{"formula": "β-Si3N4(0001) surface terminated with 6.0 NH2 and 6.0 NH per nm²", "case": "band of the antisymmetric N-H stretch of NH2 bonded to Hf (3 modes per cell) at the reacting site after the step N-HfCl(NH2)2* + NH3 → N-Hf(NH2)3* + HCl (earlier: HfCl4 binds at N-H and loses Cl as HCl, then NH3 replaces the grafted group's Cl with NH2, releasing HCl (twice)), 1.5 nm² cell", "xc": "rev-vdW-DF2", "remark": "not checked against measurements; the product may have lower forms", "IR intensity per cell with the field normal to the surface [km/mol]": 0.1}
{"formula": "dried amorphous SiO2, with strained, exposed Si and 1.4 free OH per nm²", "case": "C atom (bonded to 3 H and O; C-O 1.44 Å; one of 2 alike) of intact adsorbed SiPh(OMe)3, coverage 0.69 per nm²", "xc": "PBEsol ΔSCF on r²SCAN+rVV10 geometries", "remark": "its lab check passed, but had no case like this; one small patch, and a learned potential made the glass; the surface is metastable, as it has a lower form; at best metastable, as a reacted form is lower", "E_B(C 1s) (adsorbate-free surface E_vac = 0, calibrated to one experimental line) [eV]": 292.18}
{"formula": "4H-SiC", "sg": "#186", "case": "C–Mg defect pair (C_Si–Mg_Si), 4H polytype, charge +1, spin 3/2, on the hexagonal site of Si and the quasi-cubic site of Si, about Cs symmetry, nucleus: C with 3 Si at 1.85 to 1.87 Å, with the most spin", "xc": "DFT-HSE06", "principal ¹³C hyperfine coupling constant of smallest magnitude [MHz]": 15.2, "intermediate-magnitude principal value of the ¹³C hyperfine tensor [MHz]": 17.8, "A(¹³C) principal value (largest in magnitude) [MHz]": 76.1, "core contribution to A_iso(¹³C) [MHz]": -24.9}
{"formula": "Ag_n cluster (n = 2) adsorbed on a 1T-phase SnS2 monolayer", "case": "unreacted with the surface", "xc": "r²SCAN+rVV10", "remark": "this method missed its lab check", "flat-lying to heaped or upright conversion energy [eV]": 0.40}
{"formula": "reaction Ir(C2H4)2(acac)* → Ir(C2H4)2* + acac* on Ir(211) precovered with 7.7 CO per nm²", "case": "1.82 nm² cell, acac: acetylacetonate", "xc": "r²SCAN+rVV10//rev-vdW-DF2", "remark": "the same calculation in rev-vdW-DF2 missed its lab check on clean surfaces' barriers; the barrier may be too high, as the path starts above the reactants' lowest state; DFT didn't follow the whole path", "intrinsic activation energy of the surface step, from the adsorbed reactant [eV]": 0.33, "apparent activation energy relative to the gas-phase reactant [eV]": -1.19}
{"formula": "hydrogenated amorphous SiC with 42 atomic percent hydrogen (simulated as Si40C44H60)", "case": "reaction Si-C + HBr → Si-Br + H-C of one molecule with one Si-C bond, at one 1.88 Å bond picked as typical, with the attacked Si bonded to 4 C, and the leaving C to 2 H and 2 Si at angles of 107°, 108° and 111° to the bond", "xc": "PBE0-D3(BJ) on r²SCAN+rVV10 geometries", "remark": "barely checked against measurements; the glass is a bond-switching model; probably about 0.2 eV too low, to judge by coupled cluster on molecules; a higher saddle may lie on the way", "transition state energy E_TS (referenced to the free gas and pristine glass) [eV]": 1.90, "E_a (from the molecule's lowest state next to the bond) [eV]": 2.27}
{"formula": "monoclinic HfO2", "case": "F–Mg defect pair (F_O–Mg_Hf), charge 0, spin 1/2, on the O site with 3 Hf at a mean 2.08 Å, about C1 symmetry, nucleus: Hf with 7 O at 2.04 to 2.23 Å, 2.23 Å from the atom with the most spin", "xc": "PBEsol on HSE06 geometries", "remark": "this charge is never the stable one; the isotropic part lacks core polarization", "A_iso(¹⁷⁷Hf) [MHz]": -14.0, "axial part (A∥ − A_iso)/2 of the ¹⁷⁷Hf hyperfine tensor [MHz]": -0.25}
{"formula": "5-coordinate surface site on α-AlF3(01-12)", "case": "reaction Al* + 3 F* + PEt3(g) → Al vacancy + AlF3(PEt3)(g) at a top Al atom (originally bonded to 5 F), 1.92 nm² cell", "xc": "RPBE//r²SCAN+rVV10", "remark": "not checked against measurements", "ΔE_rxn per atom removed (overall reaction) [eV]": 1.88}
{"formula": "rutile TiO2", "sg": "#136", "case": "Os-on-Ti substitution, net spin 3 μB at charge +1 and 2 μB at charge 0", "xc": "DFT-HSE06", "remark": "depends on the cell's size", "ΔQ (+1/0) [amu^½ Å]": 2.39, "largest atomic displacement between the +1 and 0 charge states [Å]": 0.13}
{"formula": "wurtzite AlN with Ca on 16.7% of the cation sites and Hf on 16.7% of the cation sites", "case": "(0001) film at -3% biaxial strain, one quasi-random Al32Ca8Hf8N48 cell, uniform polarization reversal through the layered hexagonal structure", "xc": "r²SCAN+rVV10", "mean anion–cation relative displacement [Å]": 1.293, "effective charge of an anion over its travel [e]": -2.93}
{"formula": "α-Al2O3(0001) (hydroxylated, bridging OH: 15.3 nm⁻²)", "case": "band of the antisymmetric C-H stretch of CH3 bonded to Si (6 modes per cell) at the reacting site before the step O-SiMe3* + TiCl4 → O-TiCl3* + SiMe3Cl (earlier: SiMe3(NMe2) binds at O-H and loses NMe2 as HNMe2), 1.4 nm² cell", "xc": "DFT-PBEsol", "remark": "not checked against measurements; rough, from few k-points", "in-plane infrared intensity I_x + I_y per cell [km/mol]": 55}
{"formula": "Hf(NMe2)4 adsorbed on AlN(0001), with three F for every four top Al atoms", "case": "coverage 1.00 per nm², intact", "xc": "r²SCAN+rVV10", "remark": "partly dissociated, with a bond stretched by over 18%; the slab has an unscreened polarization field; a bond of the surface opens", "slab deformation energy [eV]": 2.76, "ΔE_def of the adsorbate [eV]": 3.11, "interaction energy of the strained adsorbate and surface in the distortion/interaction analysis [eV]": -11.10, "nonlocal dispersion contribution to the adsorption energy [eV]": -1.11}